Q: What does PBEsol give for Mn substituting for Al at the Σ9 (221)[1-10] symmetric tilt grain boundary in CsCl-type NiAl (one solute atom per 0.74 nm²) (remark: not checked against measurements)?
A: The segregation energy from a substitutional site in bulk NiAl (negative if bound) (most stable site) is -0.12 eV.

Q: What does HSE06 ΔSCF on r²SCAN+rVV10 geometries give for an N atom (bonded to 2 H and C, and to Si of the surface) of intact adsorbed aniline on uncovered (100) face of Si0.5Ge0.5, reconstructed into asymmetric dimers with primitive (2×2) periodicity (θ = 0.82 nm⁻²) (remark: not checked against measurements; one random arrangement of the alloy)?
A: The core-level N 1s binding-energy shift (relative to N bonded to 2 H and C in gaseous aniline) is 1.10 eV.